Calculated properties

We ran optB88-vdW//rev-vdW-DF2 on the reaction Ir(acac)(CO)2(g) + 5/2 H2(g) → Ir(s) + 4 CO(g) + 3 CH4(g) (acac: acetylacetonate) (remark: this method missed its lab check, putting depositions too far uphill) and found that its ΔE_el for the reaction is 1.21 eV, its Δ_rG at 200 °C, p_i = 1 bar for every gas is -1.44 eV, its Δ_rG at 300 °C, p_i = 1 bar for every gas is -2.00 eV and its Δ_rG at 400 °C, p_i = 1 bar for every gas is -2.54 eV.
We ran optB88-vdW//rev-vdW-DF2 on the reaction Mo(N(CH3)2)4(g) + 16/3 O3(g) → Mo(s) + 8 CO2(g) + 12 H2(g) + 2 N2(g) (remark: this method missed its lab check, putting depositions too far uphill) and found that its ΔE_el for the reaction is -36.20 eV, its Δ_rG at 200 °C, p_i = 1 bar for every gas is -47.73 eV, its Δ_rG at 300 °C, p_i = 1 bar for every gas is -49.68 eV and its Δ_rG at 400 °C, p_i = 1 bar for every gas is -51.65 eV.